Simulation summary

Crystal & Case & Method & Remark & Result \\
\hline
a free-standing (101) film of 6 cation layers cut from polar orthorhombic (Pca21) HfO2 & polar axis c, with 3 H2O taken up on each face and 1 × (H⁺ taken off on the positive face and H⁺ added on the negative face) per 36 Å² cell & PBEsol on r2SCAN+rVV10 geometries & not checked against measurements & surface energy (mean of both faces, relative to the crystal and free H2O at 0 K) -0.20 J/m2; energy relative to the bulk monoclinic (P21/c) phase and free H2O at 0 K -14.7 meV per cation; energy of the crystal that it was cut from relative to the bulk monoclinic (P21/c) phase 60.0 meV per cation; energy change from the bare film (per cell, taking up H2O, negative if favorable) -9.757 eV \\
a free-standing (100) film of 6 cation layers cut from monoclinic (P21/c) ZrO2 & at -3% biaxial strain, bare & r2SCAN on r2SCAN+rVV10 geometries & not checked against measurements & surface energy (mean of both faces, relative to the equally strained crystal) 1.83 J/m2; energy relative to the bulk monoclinic (P21/c) phase without strain 580.9 meV per cation; energy of the equally strained crystal that it was cut from relative to the bulk monoclinic (P21/c) phase without strain 85.8 meV per cation; magnitude of the difference between its faces' vacuum levels 0.00 eV \\
free-standing (100) slab of tetragonal (P42/nmc) Hf$_{0.5}$Zr$_{0.5}$O$_2$ with 12 cation layers & indices based on a 3.6 × 3.6 × 5.2 Å unit cell, layered Hf/Zr ordering, bare surfaces & r2SCAN+rVV10 & not checked against measurements; it may have no barrier to the lower form; only metastable & surface energy (mean of both faces) 1.80 J/m2; energy relative to the bulk monoclinic (P21/c) phase 441.0 meV per cation; energy above the lowest structure found for this film 25 meV per cation; magnitude of the difference between its faces' vacuum levels 0.84 eV \\